DFT results

InGa2AlO6 [Pna21], (120) surface, atoms: as cut
functional: r2SCAN meta-GGA
semilocal ionisation energy: 7.01 eV
semilocal electron affinity: 3.87 eV

SrZnOSe (10-10) [P63mc], atoms: as cut, against: water
functional: r²SCAN+rVV10
semilocal ionisation energy: 5.05 eV
semilocal electron affinity: 2.40 eV

monoclinic yttrium(III) oxide (010)
functional: r²SCAN+rVV10
semilocal ionisation energy: 5.01 eV
semilocal electron affinity: 0.44 eV
experiment: Y2O3 (Ia-3): electron affinity 1.84 eV

K4Hf5O12 (10-11) [P-3m1]
functional: r2SCAN meta-GGA
remark: about 0.7 eV more on a face of like energy
semilocal ionisation energy: 5.08 eV
semilocal electron affinity: 1.28 eV

IGZO (ZnInGaO4) [P21/m], (010) face
functional: r²SCAN+rVV10
semilocal ionisation energy: 5.79 eV
semilocal electron affinity: 4.21 eV

trilead diarsenate (Pb3(AsO4)2) [P21/c], (010) face
functional: r2SCAN meta-GGA
semilocal ionisation energy: 6.69 eV
semilocal electron affinity: 2.76 eV

NaZnF3 [Pnma], (010) surface, atoms: as cut
functional: r²SCAN+rVV10
remark: from the mean of two faces 1.8 eV apart
semilocal ionisation energy: 6.36 eV
semilocal electron affinity: 1.73 eV

MgHg4Te5 (100) [I-4m2]
functional: r²SCAN+rVV10
semilocal ionisation energy: 5.11 eV
semilocal electron affinity: 4.92 eV

TlLaTe4 [P4/nbm], (001) surface, atoms: as cut
functional: r²SCAN+rVV10
semilocal ionisation energy: 3.46 eV
semilocal electron affinity: 2.89 eV

BaPbTi2O6 (110) [I4mm]
functional: r2SCAN meta-GGA
remark: from the mean of two faces 2.3 eV apart; a learned potential puts a cut that couldn't be used 0.21 J/m² lower
semilocal ionisation energy: 5.05 eV
semilocal electron affinity: 2.70 eV

CuGa5Se8 (001) [P-42m]
functional: r²SCAN+rVV10
semilocal ionisation energy: 5.26 eV
semilocal electron affinity: 4.41 eV

GaSiO3 [C2/c], (100) surface
functional: r²SCAN+rVV10
semilocal ionisation energy: 5.62 eV
semilocal electron affinity: 2.12 eV

BaLaCuSe3 (001) [Pnma]
functional: r²SCAN+rVV10
semilocal ionisation energy: 2.97 eV
semilocal electron affinity: 1.59 eV

SiAs4Se8 (001) [C2], against: water
functional: r²SCAN+rVV10
semilocal ionisation energy: 5.50 eV
semilocal electron affinity: 4.31 eV

double perovskite Ba2NiMoO6 (100)
functional: r²SCAN+U+rVV10
remark: from the mean of two faces 2.7 eV apart; about 1.8 eV less on a face of like energy
semilocal ionisation energy: 5.58 eV
semilocal electron affinity: 2.84 eV

InGeTe3 [R-3], (0001) surface
functional: r²SCAN+rVV10
semilocal ionisation energy: 5.41 eV
semilocal electron affinity: 4.69 eV

AgGa3P2Te2 (114) [P-4m2]
functional: r²SCAN+rVV10
semilocal ionisation energy: 4.73 eV
semilocal electron affinity: 4.25 eV

RbInTe [Pnma], (101) surface
functional: r²SCAN+rVV10
semilocal ionisation energy: 3.10 eV
semilocal electron affinity: 2.19 eV

AgIn3As2S2 (001) [P-4m2], against: InP
functional: r²SCAN+rVV10
semilocal ionisation energy: 5.43 eV
semilocal electron affinity: 5.24 eV

Li2CaO2 (10-11) [P-3m1]
functional: r2SCAN meta-GGA
remark: about 0.3 eV less on a face of like energy
semilocal ionisation energy: 4.30 eV

Ca2BiVO6 (010) [Cmc21]
functional: r²SCAN+rVV10
semilocal ionisation energy: 6.90 eV
semilocal electron affinity: 3.74 eV

CsLuCdTe3 (100) [Cmcm]
functional: r²SCAN+rVV10
semilocal ionisation energy: 4.56 eV
semilocal electron affinity: 2.75 eV

BiInTe (100) [Pnma], atoms: as cut
functional: r²SCAN+rVV10
semilocal ionisation energy: 4.75 eV
semilocal electron affinity: 4.00 eV

wurtz-stannite Ag2CdGeS4 (010), atoms: as cut
functional: r²SCAN+rVV10
semilocal ionisation energy: 5.24 eV
semilocal electron affinity: 4.17 eV

YIn(BO3)2 (10-14) [R-3], atoms: as cut
functional: r2SCAN meta-GGA
semilocal ionisation energy: 7.02 eV
semilocal electron affinity: 2.32 eV

Cu2ZnSiSe2S2 (-111) [P1]
functional: r²SCAN+rVV10
remark: from the mean of two faces 0.7 eV apart; a learned potential puts a cut that couldn't be used 0.14 J/m² lower
semilocal ionisation energy: 5.97 eV
semilocal electron affinity: 4.40 eV

ZnAlON (110) [Pmn21]
functional: r²SCAN+rVV10
semilocal ionisation energy: 6.17 eV
semilocal electron affinity: 3.49 eV

Pb3(BO3)2 (101) [P-1]
functional: r²SCAN+rVV10
remark: a learned potential puts a cut that couldn't be used 0.06 J/m² lower
semilocal ionisation energy: 5.26 eV
semilocal electron affinity: 2.63 eV

B4 magnesium selenide (10-10), atoms: as cut
functional: r²SCAN+rVV10
semilocal ionisation energy: 5.45 eV
semilocal electron affinity: 1.99 eV

BiGaO3 [Pcca], (012) surface, against: GaAs
functional: r2SCAN meta-GGA
semilocal ionisation energy: 6.49 eV
semilocal electron affinity: 4.11 eV

ditin trioxide (Sn2O3) [P21/c], (100) face
functional: r²SCAN+rVV10
semilocal ionisation energy: 5.48 eV
semilocal electron affinity: 3.49 eV

Cu3ScSe3 (0001) [R-3], atoms: as cut
functional: r²SCAN+rVV10
semilocal ionisation energy: 3.71 eV
semilocal electron affinity: 2.71 eV